DFT results

[DFT (PBEsol)] HfTiSi4 [Amm2], +2% uniaxial strain along [100]: calculated band gap E_g = 0.00 eV
[r2SCAN+rVV10] S7SeW4 [Cm, No. 8], -3% (100) biaxial strain: calculated band gap E_g = 1.21 eV